DFT results

Compound  Case  Functional  Remark  Result
a free-standing (011) film of 8 cation layers cut from antipolar orthorhombic (Pbca) HfO2  indexed on a 10.0 × 5.2 × 5.0 Å cell, with 6 H2O taken up on each face per 72 Å² cell  one-shot HSE06 on r2SCAN+rVV10 orbitals and geometries  not checked against measurements; some molecules are loosely bound and turn easily; sensitive to the arrangement of H; the k-mesh can miss a band edge  average bulk-based EA of the two surfaces 0.86 eV
polar o-phase (Pca21) Hf0.5Zr0.5O2 (011) film with 4 layers of metal ions and vacuum on both sides  [001] polar axis, Hf and Zr on alternating atomic planes, adsorption of 3 H2O per face plus transfer of 1 H⁺ from the positive to the negative face in each 37 Å² cell  one-shot HSE06 on r2SCAN+rVV10 orbitals and geometries  not checked against measurements; some molecules are loosely bound and turn easily; sensitive to the arrangement of H; the k-mesh can miss a band edge  electron affinity χ of the negatively poled surface 1.50 eV
free-standing fluorite-type CeO2 (Fm-3m) nanosheet with (111) faces and 5 cation layers  adsorbate: O as peroxide, atoms added per face per cell: 2, cell area: 51 Å²  r2SCAN+rVV10  not checked against measurements; the k-mesh can miss a band edge  average bulk-based EA of the two surfaces 5.29 eV
unsupported orthorhombic GeO2(110) film (α-PbO2 type, Pbcn, 2 cation layers)  Miller indices referred to a 4.3 × 5.3 × 4.8 Å cell, clean surface  one-shot HSE06 on r2SCAN+rVV10 orbitals and geometries  not checked against measurements; the k-mesh can miss a band edge  average bulk-based EA of the two surfaces 5.20 eV
free-standing La2O3 (10-10) thin film of 4 cation layers (hexagonal, P-3m1)  orientation referred to a 3.9 Å × 3.9 Å × 6.1 Å cell, 2×1 periodic cell, after adsorption of 5 H2O per 48 Å² on each face  r2SCAN+rVV10  not checked against measurements; sensitive to the arrangement of H; the k-mesh can miss a band edge  average bulk-based EA of the two surfaces 1.28 eV
free-standing α-Ga2O3 in the corundum structure (R-3c, (10-10) slab, thickness = 9 cation layers)  Miller indices referred to a 5.0 × 5.0 × 13.4 Å cell, clean surface  r2SCAN+rVV10  not checked against measurements; the k-mesh can miss a band edge  average bulk-based EA of the two surfaces 4.33 eV
antipolar Pbca ZrO2 (210) slab in vacuum (8 cation layers)  hkl in the 10.1 × 5.3 × 5.1 Å cell setting, 6 H2O/74 Å² adsorbed on each face  one-shot HSE06 on r2SCAN+rVV10 orbitals and geometries  not checked against measurements; sensitive to the arrangement of H; the k-mesh can miss a band edge  average bulk-based EA of the two surfaces 1.60 eV